amorphous SiO₂ film surface with an areal OH density of 4.1/nm², HfCl4 adsorbed on a full inhibitor layer of (tert-butyl)(dimethylamino)dimethylsilane (bound by SiMe2(tBu)(NMe2) + H* → SiC6H15* + C2H7N; 2.1 per nm²), 1.45 nm² cell; transition-state theory on HSE06-D3(BJ)//r²SCAN+rVV10 (remark: not checked against measurements; one patch of a glass that a learned potential made; the slab has a lower form; with estimated vibrations); activation energy for molecular desorption from the Arrhenius equation at 250 °C 0.85 eV; log10[k_des,mol (s⁻¹)] at 150 °C 7.6; log10[k_des,mol (s⁻¹)] at 250 °C 9.6; log10[k_des,mol (s⁻¹)] at 350 °C 10.9
OH-terminated monoclinic HfO₂(1̄11) (2.3 terminal and 2.3 bridging OH nm⁻²), MoF6 adsorbed, 1.31 nm² cell; transition-state theory on optB88-vdW//r²SCAN+rVV10 (remark: not checked against measurements; includes a rearrangement of the surface; the adsorbed molecule has a nearly broken bond; the reference surface relaxed to a lower form); activation energy for molecular desorption from the Arrhenius equation at 250 °C 2.10 eV; log10[k_des,mol (s⁻¹)] at 150 °C -6.2; log10[k_des,mol (s⁻¹)] at 250 °C -1.4; log10[k_des,mol (s⁻¹)] at 350 °C 1.8; log10[k_des,mol (s⁻¹)] at 450 °C 4.1
bare W(110), tris(cyclopentadienyl)lanthanum adsorbed on a full inhibitor layer of aniline (bound by aniline → C6H6N* + ½ H2; 2.7 per nm²), less one molecule per cell,, 1.48 nm² cell; transition-state theory on rev-vdW-DF2//r²SCAN+rVV10 (remark: not checked against measurements; with estimated vibrations); activation energy for molecular desorption from the Arrhenius equation at 250 °C 1.82 eV; log10[k_des,mol (s⁻¹)] at 150 °C -2.2; log10[k_des,mol (s⁻¹)] at 250 °C 2.0; log10[k_des,mol (s⁻¹)] at 350 °C 4.8
TiN(100) (clean surface), MoO2Cl2 adsorbed on a full inhibitor layer of octylphosphonic acid (bound by OctPO3H2 → PC8H18O3* + ½ H2; 5.0 per nm²), less one molecule per cell,, 1.78 nm² cell; transition-state theory on rev-vdW-DF2//r²SCAN+rVV10 (remark: not checked against measurements; its electronic state is in doubt; with estimated vibrations); activation energy for molecular desorption from the Arrhenius equation at 400 °C 0.57 eV; log10[k_des,mol (s⁻¹)] at 250 °C 10.9; log10[k_des,mol (s⁻¹)] at 400 °C 12.2; log10[k_des,mol (s⁻¹)] at 550 °C 12.9